DFT results

DFT (r2SCAN) gives a (102)-oriented surface of LuCuAsO (No. 129) a work function φ of 4.46 eV.
r2SCAN+rVV10 predicts that the (131) surface of PrGaTe2 (Cmcm) has a work function φ of 3.46 eV.
r2SCAN+rVV10 predicts that a (101)-oriented surface of Li₂Pt₂Sn (No. 2) has a work function φ of 3.79 eV.
r2SCAN+rVV10 gives the (010) surface of SnTe5 (P2/m) a work function φ of 4.57 eV.
DFT (r2SCAN) predicts that a (100)-oriented surface of Y₄AsS₃ (No. 139) has a work function φ of 2.42 eV.
DFT (r2SCAN) predicts that a (010)-oriented surface of PtGe₄ (No. 68) has a work function φ of 4.73 eV.
r2SCAN+rVV10 gives a (112)-oriented surface of ordered Ag₂Te₀.₅S₂.₅ (No. 87) a work function φ of 5.36 eV.
DFT (r2SCAN) gives a (031)-oriented surface of Ba₃Ir (No. 62) a work function φ of 2.38 eV.
DFT (r2SCAN) predicts that a (013)-oriented surface of TiV₂Cr (No. 71) has a work function φ of 3.76 eV.
DFT (r2SCAN) predicts that the (21-37) surface of Fe6Co (R-3m) has a work function φ of 4.14 eV.
DFT (r2SCAN) predicts that the (112) surface of Hf3TaN2 (Cmcm) has a work function φ of 3.36 eV.
DFT (r2SCAN) predicts that a (001)-oriented surface of Ba₅AlI₄ (No. 87) has a work function φ of 2.01 eV.